Zn8AgAu intermetallic (P2/m), on the lattice of Ni8AgAu by GGA-PBEsol (remark: without LO-TO splitting) -> highest Γ-point phonon frequency 321 1/cm
lanthanum platinum silicide (LaPtSi) (I4_1md), -1.5% biaxial strain in the (001) plane by r2SCAN meta-GGA (remark: without LO-TO splitting) -> highest Γ-point phonon frequency 330 1/cm
ZrTiAg2Si4 (P4mm) by GGA-PBEsol (remark: without LO-TO splitting) -> highest Γ-point phonon frequency 331 1/cm
half-Heusler HfNiPb by GGA-PBEsol (remark: without LO-TO splitting) -> highest Γ-point phonon frequency 217 1/cm
Zn4Si3GeN8 (P1), at 6 GPa by GGA-PBEsol (remark: without LO-TO splitting) -> highest Γ-point phonon frequency 922 1/cm
V2Ni3 intermetallic (I4/mmm), on the lattice of V2Pd3 by PET-OMat-S (machine-learned potential) (remark: without LO-TO splitting) -> highest Γ-point phonon frequency 181 1/cm
magnesium yttrium carbide (MgY3C) (Pm-3m), +3% uniaxial strain along [110] by HSE06 hybrid DFT (remark: without LO-TO splitting) -> highest Γ-point phonon frequency 323 1/cm
tin lead silicide (Sn3PbSi2) (Imm2), +3.6% biaxial strain in the (100) plane, other dimensions held by PET-OMat-S (machine-learned potential) (remark: without LO-TO splitting) -> highest Γ-point phonon frequency 289 1/cm
CdPo (F-43m) by r2SCAN meta-GGA (remark: without LO-TO splitting) -> highest Γ-point phonon frequency 119 1/cm
MgZn3Si4As8 (P1) by r2SCAN meta-GGA (remark: without LO-TO splitting) -> highest Γ-point phonon frequency 412 1/cm
Ba2Cu3AgO4 (C2/m), -1% uniaxial strain along [010] by r2SCAN meta-GGA (remark: without LO-TO splitting) -> highest Γ-point phonon frequency 619 1/cm
CH5NO2 (Pc), at 4 GPa by BEEF-vdW (remark: without LO-TO splitting) -> highest Γ-point phonon frequency 3287 1/cm
monoclinic Cu2GeS3, -1.5% biaxial strain in the (001) plane by GGA-PBEsol (remark: without LO-TO splitting) -> highest Γ-point phonon frequency 402 1/cm
Cu3Au2Sn (C2/m) by GGA-PBEsol (remark: without LO-TO splitting) -> highest Γ-point phonon frequency 197 1/cm
cadmium zinc sulfide (Cd4ZnS5) (I-4m2) by GGA-PBEsol (remark: without LO-TO splitting) -> highest Γ-point phonon frequency 300 1/cm
Fe2PtPd (Cmmm) by HSE06 hybrid DFT (remark: without LO-TO splitting) -> highest Γ-point phonon frequency 231 1/cm